DFT results

monoclinic Cu₄Hg₂SiGeS₈ (#6), uniaxial strain ∥ [100]: +0.5% by hybrid DFT (HSE06) => calculated lowest direct band-gap energy E_dir 1.462 eV, total energy per atom referenced to zero strain 0.182 meV per atom, tension-positive uniaxial stress 0.589 GPa